Within r2SCAN meta-GGA, ScAuBaSe2S (Cmcm) is found to have an E_hull of 93 meV atom⁻¹, an E_coh of 4.54 eV/atom, a mass density of 6.48 g/cc and a ΔH_f (incl. SOC) of -1.625 eV/atom. Within r2SCAN meta-GGA, Rh2LaP (Cmcm) is found to have a mean imaginary part of the interband dielectric function from 800 to 2500 nm of 29. Ga4NiYb (Cmcm) was studied in r2SCAN meta-GGA, where its ħω_p (intraband, unscreened) equals 4.37 eV, its lowest bare plasma energy over all polarisations equals 3.10 eV, its lowest plasmon frequency equals 14.27 eV, its LSPR quality factor −ε′/ε″ (λ = 633 nm) equals 0.23, its solar absorptance of an opaque sample equals 34 % and its visible light transmittance of a 10 nm film equals 17 %. AgMgCrCl6 (P-31c) was studied in r2SCAN+U, where its average volume of silver atoms by Bader partitioning equals 19.7 Å^3, its average volume of magnesium atoms by Bader partitioning equals 5.5 Å^3, its average volume of chromium atoms by Bader partitioning equals 9.2 Å^3 and its average volume of chlorine atoms by Bader partitioning equals 27.7 Å^3.